Q: What does DFT-HSE06 give for N_O near the a-HfO2/a-InGaZn4O7 interface (at a depth of 6.5 Å in amorphous InGaZn4O7 from interface 2, with 1 Ga, 1 In and 2 Zn nearest neighbors) (remark: one site in one model; shallow levels aren't counted; includes a wider rearrangement of the stack; a more oxidized form may be more stable)?
A: The stable charge with the Fermi level at the VBM of amorphous InGaZn4O7 is 5 e and the stable charge with the Fermi level at the CBM of amorphous InGaZn4O7 is -1 e.